DFT results

According to r2SCAN+rVV10, the titanium ruthenium osmium phosphide Ti$_{3}$Ru$_{2}$OsP$_{3}$ (Cm) (remark: the magnetic order is undecided) has a magnetic moment of 0.0 μB/atom.